Simulation summary

Task: estimate the BEEF-vdW result for Li$_2$Al$_2$Se$_3$S [C2, #5].
Answer: energy relative to the composition-weighted average of LiAlS$_2$ and LiAlSe$_2$ in their I$\bar{4}$2d forms 4.442 meV per atom